GGA-PBE gives a neutral O interstitial in LaYH6O6 [P-6] (28-atom cell, from the pure elements) (remark: doubtful: it includes the strain energy of another functional's geometry) a formation enthalpy of 0.47 eV. r2SCAN+SOC gives a V_Hf× center (site 2 of 2) in ordered Hf0.6Zr0.4N [C2/m] (30-atom host supercell, chemical potentials taken from the elemental phases) (remark: doubtful: it includes the strain energy of another functional's geometry) a formation enthalpy of 2.08 eV. DFT-LDA gives a V_I× center in Ca3I3P [Pm-3m] (28-atom host supercell, chemical potentials taken from the elemental phases) (remark: doubtful) a formation enthalpy of 4.06 eV. PET-MAD-S 1.6+D3(BJ) (machine-learned potential) gives a neutral S vacancy in W2SSe3 [P3m1] (24-atom cell, from the pure elements) a formation enthalpy of 4.17 eV. PET-OMAD-S (machine-learned potential) predicts that a Ga_Pt× center in BaGaPtZn [R3m] (32-atom host supercell, chemical potentials taken from the elemental phases) has a formation enthalpy of 1.13 eV. GGA-PBEsol predicts that a Sc_i× center in half-Heusler NiSbSc [F-43m] (24-atom host supercell, chemical potentials taken from the elemental phases) (remark: doubtful) has a formation enthalpy of 2.38 eV. MACE-MPA-0+D3(BJ) (machine-learned potential) gives a S_Se× center (site 2 of 2) in ordered ZnS0.5Se0.5 [P3m1] (32-atom host supercell, chemical potentials taken from the elemental phases) a formation enthalpy of -0.37 eV. PET-OMat-S (machine-learned potential) predicts that a Ge_Zn× center in chalcopyrite GeP2Zn (32-atom host supercell, chemical potentials taken from the elemental phases) has a formation enthalpy of 1.64 eV. r²SCAN gives a Hf_Ti× center in ordered Hf0.5Ti0.5O2 [Pc] (24-atom host supercell, chemical potentials taken from the elemental phases) (remark: doubtful: it includes the strain energy of another functional's geometry) a formation enthalpy of -1.02 eV. rev-vdW-DF2 predicts that a S_i× center in S2Se2TaW [P3m1] (24-atom host supercell, chemical potentials taken from the elemental phases) (remark: doubtful: it includes the strain energy of another functional's geometry) has a formation enthalpy of 1.56 eV. PET-OMAD-S (machine-learned potential) gives a N_i× center in HfN3TiZr [P3m1] (24-atom supercell at +1.5% equibiaxial strain parallel to (0001), pure elements as reservoirs) a formation enthalpy of 3.39 eV. GGA-PBE gives a V_Ge× center in argutite (GeO2) ((001) biaxial strain ε = -2%, 24-atom cell, Ge-rich limit) a formation enthalpy of 10.90 eV.